First-principles data

NaSb [P21/c, #14] was studied in r²SCAN+rVV10, where its n-type DOS effective mass equals 0.55 m_e, its N_c at 300 K equals 1e+19 per cm³, its energy difference between the first and second conduction bands equals 0.41 eV, its effective mass of holes equals 0.81 m_e, its hole density-of-states effective mass equals 1.8 m_e and its effective density of states in the valence band at 300 K equals 5.8e+19 per cm³.

Within r²SCAN+rVV10, C10H10S8 [P-1] is found to have an n-type DOS effective mass of 6.5 m_e, a N_c at 300 K of 4.1e+20 per cm³, an energy difference between the first and second conduction bands of 0.00 eV, an effective mass of holes of 7.1 m_e, a hole density-of-states effective mass of 7.7 m_e and an effective density of states in the valence band at 300 K of 5.3e+20 per cm³.

Tl3CePm2S6 [C2/m] was studied in r²SCAN+rVV10, where its n-type DOS effective mass equals 6.1 m_e, its N_c at 300 K equals 3.7e+20 per cm³, its energy separation to the next conduction band of the same spin equals 0.00 eV, its separation between the spin-up and spin-down conduction band minima equals 0.15 eV, its hole density-of-states effective mass equals 20 m_e and its effective density of states in the valence band at 300 K equals 2.2e+21 per cm³.

Within r²SCAN, ilmenite-type LiAsO3 is found to have an n-type DOS effective mass of 0.56 m_e, a N_c at 300 K of 1.1e+19 per cm³, an energy difference between the first and second conduction bands of 1.88 eV, an effective mass of holes of 5.0 m_e, a hole density-of-states effective mass of 15 m_e and an effective density of states in the valence band at 300 K of 1.5e+21 per cm³.

Within r²SCAN+U, Ni2(SO4)3 [R-3, #148] is found to have an n-type DOS effective mass of 13 m_e, a N_c at 300 K of 1.1e+21 per cm³, an energy separation to the next conduction band of the same spin of 0.00 eV, an effective mass of holes of 7.7 m_e, a hole density-of-states effective mass of 13 m_e and an effective density of states in the valence band at 300 K of 1.2e+21 per cm³.

Within r²SCAN+rVV10, C30H24CoN4O8 [P-1, #2] is found to have an n-type DOS effective mass of 7.0 m_e, a N_c at 300 K of 4.6e+20 per cm³, an energy separation to the next conduction band of the same spin of 0.20 eV, a separation between the spin-up and spin-down conduction band minima of 0.04 eV, an effective mass of holes of 18 m_e and a hole density-of-states effective mass of 8.7 m_e.

LiVMoO4Cl [P21/m, #11] was studied in r²SCAN+U, where its n-type DOS effective mass equals 5.8 m_e, its N_c at 300 K equals 3.5e+20 per cm³, its energy separation to the next conduction band of the same spin equals 0.00 eV, its effective mass of holes equals 18 m_e, its hole density-of-states effective mass equals 14 m_e and its effective density of states in the valence band at 300 K equals 1.3e+21 per cm³.

Within r²SCAN, Bi2O3 [P42/nmc, #137] is found to have an n-type DOS effective mass of 0.32 m_e, a N_c at 300 K of 4.6e+18 per cm³, an energy difference between the first and second conduction bands of 0.38 eV, an effective mass of holes of 2.2 m_e, a hole density-of-states effective mass of 5.1 m_e and an effective density of states in the valence band at 300 K of 2.9e+20 per cm³.

Rb2TbYS4 [P2/m, #10] was studied in r²SCAN+rVV10, where its n-type DOS effective mass equals 1.3 m_e, its N_c at 300 K equals 3.5e+19 per cm³, its energy difference between the first and second conduction bands equals 0.00 eV, its effective mass of holes equals 0.90 m_e, its hole density-of-states effective mass equals 1.8 m_e and its effective density of states in the valence band at 300 K equals 6e+19 per cm³.

Within r²SCAN+rVV10, SrMg5Bi4 [P-3m1, #164] is found to have an n-type DOS effective mass of 1.3 m_e, a N_c at 300 K of 3.7e+19 per cm³, an energy difference between the first and second conduction bands of 0.43 eV, an effective mass of holes of 0.28 m_e, a hole density-of-states effective mass of 0.48 m_e and an effective density of states in the valence band at 300 K of 8.3e+18 per cm³.

Within r²SCAN, Rb3Hg2Cl2F5 [I4/mmm, #139] is found to have an n-type DOS effective mass of 0.50 m_e, a N_c at 300 K of 8.8e+18 per cm³, an energy difference between the first and second conduction bands of 1.37 eV, an effective mass of holes of 2.7 m_e, a hole density-of-states effective mass of 5.3 m_e and an effective density of states in the valence band at 300 K of 3e+20 per cm³.

SrGaAlTe4 [P4/nbm] was studied in r²SCAN+rVV10, where its n-type DOS effective mass equals 0.26 m_e, its N_c at 300 K equals 3.4e+18 per cm³, its energy difference between the first and second conduction bands equals 1.80 eV, its effective mass of holes equals 0.62 m_e, its hole density-of-states effective mass equals 1.9 m_e and its effective density of states in the valence band at 300 K equals 6.5e+19 per cm³.

Within r²SCAN, Na7PaS6 [R3, #146] is found to have an n-type DOS effective mass of 27 m_e, a N_c at 300 K of 3.6e+21 per cm³, an energy difference between the first and second conduction bands of 0.21 eV, an effective mass of holes of 8.8 m_e, a hole density-of-states effective mass of 14 m_e and an effective density of states in the valence band at 300 K of 1.3e+21 per cm³.

Rb3PbCr2Cl9 [C2] was studied in r²SCAN+U+rVV10, where its n-type DOS effective mass equals 2.0 m_e, its N_c at 300 K equals 7.2e+19 per cm³, its energy separation to the next conduction band of the same spin equals 0.53 eV, its separation between the spin-up and spin-down conduction band minima equals 1.65 eV, its effective mass of holes equals 1.6 m_e and its hole density-of-states effective mass equals 0.99 m_e.

Within r²SCAN+rVV10, CaLa2Se4 [P2/m, #10] is found to have an n-type DOS effective mass of 0.72 m_e, a N_c at 300 K of 1.5e+19 per cm³, an energy difference between the first and second conduction bands of 1.25 eV, an effective mass of holes of 1.5 m_e, a hole density-of-states effective mass of 2.6 m_e and an effective density of states in the valence band at 300 K of 1.1e+20 per cm³.

CsSmS2 [P63/mmc, #194] was studied in r²SCAN+rVV10, where its n-type DOS effective mass equals 1.2 m_e, its N_c at 300 K equals 3.3e+19 per cm³, its energy difference between the first and second conduction bands equals 0.28 eV, its effective mass of holes equals 1.4 m_e, its hole density-of-states effective mass equals 3.9 m_e and its effective density of states in the valence band at 300 K equals 1.9e+20 per cm³.